Calculations on perovskite BaTiO3 with 4 Zr for Ti in 8 formula units (one quasi-random cell, stress-free, space group Cc, pseudocubic axes a ≤ b ≤ c) with LDA (remark: the same calculation in r2SCAN+rVV10 missed its lab check; the cell is polar, so this may be a frozen ferroelectric's response) yield a wavenumber of the soft transverse optical phonon polarised along a of 110 cm^-1, a polar soft-mode frequency ωSM along b of 105 cm^-1, a soft phonon frequency for polarization along c of 105 cm^-1, a Δε_soft/ε_ion along a of 0.46, a soft-mode fraction of the ionic dielectric tensor component ε_ion,bb of 0.26 and a fraction of the c-axis ionic permittivity due to the soft mode of 0.26.
With PBEsol, we obtain for the perovskite phase of AgNbO3 (stress-free P21/c crystal, a ≤ b ≤ c along the pseudocubic cell edges) (remark: the same calculation in r2SCAN+rVV10 missed its lab check) a wavenumber of the soft transverse optical phonon polarised along a of 163 cm^-1, a polar soft-mode frequency ωSM along b of 163 cm^-1, a soft phonon frequency for polarization along c of 194 cm^-1, a Δε_soft/ε_ion along a of 0.45, a soft-mode fraction of the ionic dielectric tensor component ε_ion,bb of 0.45 and a fraction of the c-axis ionic permittivity due to the soft mode of 0.14.
With LDA, we obtain for rutile TiO2 with 2 Al for Ti and 1 O vacancy in 8 formula units (lowest arrangement found, (101) film at +2% biaxial strain, space group P1, the ideal rutile cell's axes) (remark: the same calculation in r2SCAN+rVV10 missed its lab check; r2SCAN+rVV10 missed a lab check of how strain shifts anatase's soft mode; undoped rutile TiO2 comes out much too soft) a wavenumber of the soft transverse optical phonon polarised along a of 266 cm^-1, a polar soft-mode frequency ωSM along b of 254 cm^-1, a soft phonon frequency for polarization along c of 131 cm^-1, a Δε_soft/ε_ion along a of 0.13, a soft-mode fraction of the ionic dielectric tensor component ε_ion,bb of 0.21 and a fraction of the c-axis ionic permittivity due to the soft mode of 0.46.
With r²SCAN+rVV10, we obtain for Ruddlesden-Popper Sr5Ti4O13 ((001) film at +3% biaxial strain, space group Cmc21, the ideal Ruddlesden-Popper cell's axes a ≤ b) (remark: this method missed its lab check; the cell is polar, so this may be a frozen ferroelectric's response; r2SCAN+rVV10 missed a lab check of how strain shifts anatase's soft mode) a wavenumber of the soft transverse optical phonon polarised along a of 141 cm^-1, a polar soft-mode frequency ωSM along b of 141 cm^-1, a soft phonon frequency for polarization along c of 170 cm^-1, a Δε_soft/ε_ion along a of 0.22, a soft-mode fraction of the ionic dielectric tensor component ε_ion,bb of 0.22 and a fraction of the c-axis ionic permittivity due to the soft mode of 0.11.
With PBEsol, we obtain for tin-alloyed rutile TiO2 containing 1 Sn in place of Ti per 8 formula units ((001) film, +2% epitaxial strain, P1 phase, parent rutile axes a ≤ b) (remark: the same calculation in r2SCAN+rVV10 missed its lab check; functionals disagree on whether it's polar; the cell is polar, so this may be a frozen ferroelectric's response; r2SCAN+rVV10 missed a lab check of how strain shifts anatase's soft mode; undoped rutile TiO2 comes out much too soft) a wavenumber of the soft transverse optical phonon polarised along a of 54 cm^-1, a polar soft-mode frequency ωSM along b of 54 cm^-1, a soft phonon frequency for polarization along c of 88 cm^-1, a Δε_soft/ε_ion along a of 0.33, a soft-mode fraction of the ionic dielectric tensor component ε_ion,bb of 0.30 and a fraction of the c-axis ionic permittivity due to the soft mode of 0.41.
With LDA, we obtain for rutile TiO2 ((001) film strained 50% of the way to the lattice of WO2, space group I-4, the ideal rutile cell's axes a ≤ b) (remark: the same calculation in r2SCAN+rVV10 missed its lab check; r2SCAN+rVV10 missed a lab check of how strain shifts anatase's soft mode; undoped rutile TiO2 comes out much too soft) a wavenumber of the soft transverse optical phonon polarised along a of 120 cm^-1, a polar soft-mode frequency ωSM along b of 120 cm^-1, a soft phonon frequency for polarization along c of 142 cm^-1, a Δε_soft/ε_ion along a of 0.46, a soft-mode fraction of the ionic dielectric tensor component ε_ion,bb of 0.46 and a fraction of the c-axis ionic permittivity due to the soft mode of 0.91.
With r²SCAN+rVV10, we obtain for perovskite SrTiO3 with 4 Zr for Ti in 8 formula units (one quasi-random cell, stress-free, space group Cc, pseudocubic axes a ≤ b ≤ c) (remark: this method missed its lab check; the cell is polar, so this may be a frozen ferroelectric's response; omits the quantum motion that keeps real SrTiO3 non-polar) a wavenumber of the soft transverse optical phonon polarised along a of 82 cm^-1, a polar soft-mode frequency ωSM along b of 72 cm^-1, a soft phonon frequency for polarization along c of 72 cm^-1, a Δε_soft/ε_ion along a of 0.12, a soft-mode fraction of the ionic dielectric tensor component ε_ion,bb of 0.22 and a fraction of the c-axis ionic permittivity due to the soft mode of 0.22.
With r²SCAN+rVV10, we obtain for a (110) superlattice of rock-salt SrO and BaO (2 and 2 cation planes in turn, stress-free, space group Pmmn, pseudocubic axes a ≤ b) (remark: this method missed its lab check) a wavenumber of the soft transverse optical phonon polarised along a of 72 cm^-1, a polar soft-mode frequency ωSM along b of 72 cm^-1, a soft phonon frequency for polarization along c of 141 cm^-1, a Δε_soft/ε_ion along a of 0.22, a soft-mode fraction of the ionic dielectric tensor component ε_ion,bb of 0.22 and a fraction of the c-axis ionic permittivity due to the soft mode of 0.86.
Calculations on rutile TiO2 ((100) film strained 50% of the way to the lattice of RuO2, space group Pnn2, the ideal rutile cell's axes) with PBEsol (remark: the same calculation in r2SCAN+rVV10 missed its lab check; functionals disagree on how polar it is; the cell is polar, so this may be a frozen ferroelectric's response; r2SCAN+rVV10 missed a lab check of how strain shifts anatase's soft mode; undoped rutile TiO2 comes out much too soft) yield a wavenumber of the soft transverse optical phonon polarised along a of 133 cm^-1, a polar soft-mode frequency ωSM along b of 140 cm^-1, a soft phonon frequency for polarization along c of 161 cm^-1, a Δε_soft/ε_ion along a of 0.97, a soft-mode fraction of the ionic dielectric tensor component ε_ion,bb of 0.97 and a fraction of the c-axis ionic permittivity due to the soft mode of 0.99.
With r²SCAN+rVV10, we obtain for SrTiO3 (perovskite, 4 f.u. cell, 1 La in place of Sr, 1 Al in place of Ti) (lowest arrangement found, (110) film clamped to the lattice of SrRuO3, space group P1, pseudocubic axes a ≤ b) (remark: this method missed its lab check; functionals disagree on how polar it is; for one orientation of the dopants; the cell is polar, so this may be a frozen ferroelectric's response; its symmetry isn't settled; r2SCAN+rVV10 missed a lab check of how strain shifts anatase's soft mode; omits the quantum motion that keeps real SrTiO3 non-polar) a wavenumber of the soft transverse optical phonon polarised along a of 24 cm^-1, a polar soft-mode frequency ωSM along b of 63 cm^-1, a soft phonon frequency for polarization along c of 139 cm^-1, a Δε_soft/ε_ion along a of 0.49, a soft-mode fraction of the ionic dielectric tensor component ε_ion,bb of 0.21 and a fraction of the c-axis ionic permittivity due to the soft mode of 0.44.
Calculations on rutile TiO2 with 1 Ti replaced by Ga and 1 O by Cl in a supercell of 8 formula units (most stable of the configurations tested, unstressed, monoclinic Cm, axes as in ideal rutile with a ≤ b) with PBEsol (remark: the same calculation in r2SCAN+rVV10 missed its lab check; the cell is polar, so this may be a frozen ferroelectric's response; undoped rutile TiO2 comes out much too soft) yield a wavenumber of the soft transverse optical phonon polarised along a of 46 cm^-1, a polar soft-mode frequency ωSM along b of 46 cm^-1, a soft phonon frequency for polarization along c of 125 cm^-1, a Δε_soft/ε_ion along a of 0.47, a soft-mode fraction of the ionic dielectric tensor component ε_ion,bb of 0.47 and a fraction of the c-axis ionic permittivity due to the soft mode of 0.35.
Calculations on perovskite CaTiO3 with 6 Ti replaced by Sn in a supercell of 8 formula units (SG P21, 1 SQS cell, unstressed, pc axes a ≤ b ≤ c) with LDA (remark: the same calculation in r2SCAN+rVV10 missed its lab check) yield a wavenumber of the soft transverse optical phonon polarised along a of 118 cm^-1, a polar soft-mode frequency ωSM along b of 203 cm^-1, a soft phonon frequency for polarization along c of 209 cm^-1, a Δε_soft/ε_ion along a of 0.24, a soft-mode fraction of the ionic dielectric tensor component ε_ion,bb of 0.12 and a fraction of the c-axis ionic permittivity due to the soft mode of 0.16.
Calculations on rutile TiO2 ((110) film clamped to the lattice of SnO2, space group Ima2, the ideal rutile cell's axes a ≤ b) with LDA (remark: the same calculation in r2SCAN+rVV10 missed its lab check; the cell is polar, so this may be a frozen ferroelectric's response; r2SCAN+rVV10 missed a lab check of how strain shifts anatase's soft mode; undoped rutile TiO2 comes out much too soft) yield a wavenumber of the soft transverse optical phonon polarised along a of 146 cm^-1, a polar soft-mode frequency ωSM along b of 146 cm^-1, a soft phonon frequency for polarization along c of 55 cm^-1, a Δε_soft/ε_ion along a of 0.61, a soft-mode fraction of the ionic dielectric tensor component ε_ion,bb of 0.61 and a fraction of the c-axis ionic permittivity due to the soft mode of 0.37.
With LDA, we obtain for rutile TiO2–SnO2 with (001) superlattice ordering (1 and 1 cation planes in turn, stress-free, space group Cmm2, the ideal rutile cell's axes a ≤ b) (remark: the same calculation in r2SCAN+rVV10 missed its lab check; the cell is polar, so this may be a frozen ferroelectric's response; undoped rutile TiO2 comes out much too soft) a wavenumber of the soft transverse optical phonon polarised along a of 237 cm^-1, a polar soft-mode frequency ωSM along b of 237 cm^-1, a soft phonon frequency for polarization along c of 108 cm^-1, a Δε_soft/ε_ion along a of 0.32, a soft-mode fraction of the ionic dielectric tensor component ε_ion,bb of 0.32 and a fraction of the c-axis ionic permittivity due to the soft mode of 0.71.
Calculations on rutile TiO2 with 1 Ca for Ti and 1 O vacancy in 16 formula units (lowest arrangement found, stress-free, space group Fmm2, the ideal rutile cell's axes a ≤ b) with PBEsol (remark: the same calculation in r2SCAN+rVV10 missed its lab check; the rutile cell can't hold a distortion that may lower it; the cell is polar, so this may be a frozen ferroelectric's response; undoped rutile TiO2 comes out much too soft) yield a wavenumber of the soft transverse optical phonon polarised along a of 79 cm^-1, a polar soft-mode frequency ωSM along b of 79 cm^-1, a soft phonon frequency for polarization along c of 53 cm^-1, a Δε_soft/ε_ion along a of 0.34, a soft-mode fraction of the ionic dielectric tensor component ε_ion,bb of 0.34 and a fraction of the c-axis ionic permittivity due to the soft mode of 0.62.
With LDA, we obtain for rutile TiO2 with 1 Mg_Ti and 1 V_O per 8-f.u. cell (most stable configuration found, (110)-oriented film, -2% in-plane biaxial strain, Cm symmetry, axes of the ideal rutile cell, a ≤ b) (remark: the same calculation in r2SCAN+rVV10 missed its lab check; for one orientation of the dopants; the cell is polar, so this may be a frozen ferroelectric's response; r2SCAN+rVV10 missed a lab check of how strain shifts anatase's soft mode; undoped rutile TiO2 comes out much too soft) a wavenumber of the soft transverse optical phonon polarised along a of 98 cm^-1, a polar soft-mode frequency ωSM along b of 98 cm^-1, a soft phonon frequency for polarization along c of 162 cm^-1, a Δε_soft/ε_ion along a of 0.38, a soft-mode fraction of the ionic dielectric tensor component ε_ion,bb of 0.38 and a fraction of the c-axis ionic permittivity due to the soft mode of 0.10.